Computed values

NaLaTiO$_4$ (P4/nmm), (100) facet, 7.5 Å film / PBEsol / ionization potential: 5.04 eV
TaIrO$_4$ (C2/m), (100) facet, 5.9 Å film / sX-LDA / ionization potential: 8.21 eV
Sr$_3$Bi$_2$ (R$\bar{3}$c), (10$\bar{1}$1) facet, 10.4 Å film / PBEsol+D3(BJ) / ionization potential: 3.43 eV
La2NSeF (C2/m), (010) surface, 8.1 Å film / PBEsol / ionization potential: 3.91 eV
K2HOBr (P21/m), (010) surface, 4.2 Å film / LDA / ionization potential: 5.21 eV
CaCl2 (P42/mnm), (101) surface, 6.9 Å film / vdW-DF / ionization potential: 7.31 eV
IrIn2O6 (P42/mnm), (001) surface, 14.7 Å film / HSE06 / ionization potential: 5.51 eV
InAlO$_3$, (100)-oriented film, about 10 Å thick (on the ordered crystal's own axes) / LDA / ionization potential: 7.10 eV
InSbS (C2/m), 2D sheet, 2 layers / mTASK / ionization potential: 5.38 eV
ordered PbS$_{0.25}$Te$_{0.75}$ (C2/m), (100) facet, 14.5 Å film / LDA / ionization potential: 5.29 eV
Cs$_3$TaO$_4$ (I$\bar{4}$2m), (100) facet, 9.2 Å film / HSE12s / ionization potential: 5.37 eV
HfZr$_2$S$_6$, Ta$_{Hf}$ defect in a sheet, 1 in 4 / HSE12s / ionization potential: 5.43 eV